DFT results

Within rVV10, Pt4 S2 Se3 Te3 (Cm) is found to have a volume of 22.8 Å³ per atom.
Within PET-OMAD-S (machine-learned potential), K1 Na2 Se4 V1 (I$\bar{4}$2m) is found to have a volume of 28.7 Å³ per atom.